Simulation summary

r2SCAN meta-GGA predicts that the Er_Ga defect in α-Ga2O3 (R-3c, no. 167) has an erbium Bader net charge at a total defect charge of 0 of 2.17 e.
r²SCAN+rVV10 gives the Er_Mo defect in 2H-MoSe2 (P6_3/mmc, no. 194) an erbium Bader net charge at a total defect charge of -2 of 1.58 e and an erbium Bader net charge at a total defect charge of -3 of 1.56 e.
r2SCAN meta-GGA gives the Er_Mg defect in Zn3MgSe4 (P-43m, no. 215) (an ordered alloy) an erbium Bader net charge at a total defect charge of +1 of 1.88 e.